HSE run on tetragonal barium manganese arsenide (I4/mmm) finished: theoretical Eg^dir = 1.33 eV
HSE run on orthorhombic MgAl2GeN4 (Pmn21) finished: theoretical Eg^dir = 4.85 eV, theoretical SOC-corrected band gap = 4.85 eV
HSE06+D3 run on monoclinic ZnBe2Te3 (Cc) finished: theoretical Eg^dir = 3.00 eV, ρ = 5.57 g cm⁻³, energy above the convex hull of competing phases = 12 meV atom⁻¹
HSE run on tetragonal La2WO6 (I-42m) finished: theoretical Eg^dir = 5.76 eV